First-principles data

## CaAl2Si2-type BaMg2As2
G0W0@r²SCAN (with r²SCAN's spin-orbit coupling added) results
calculated Eg^dir (G0W0+SOC): 2.49 eV
calculated difference between the direct and fundamental band gaps (G0W0+SOC): 0.51 eV